Simulation summary

crystal; symmetry; functional; DOS(E_F) (with SOC) [per eV per atom]
Cu2Au8Al; C2/m; r2SCAN; 0.28